DFT results

| Compound | Space group | Theory | Result |
|---|---|---|---|
| Pd13Ge2 | P-1 | r2SCAN | mean Bader basin volume (Pd) 15.4 Å³; mean Bader basin volume (Ge) 12.0 Å³ |
| PuSr2TlBr8 | P2/m | r2SCAN+U | mean Bader basin volume (Tl) 33.1 Å³; mean Bader basin volume (Sr) 20.4 Å³; mean Bader basin volume (Pu) 21.8 Å³; mean Bader basin volume (Br) 44.0 Å³ |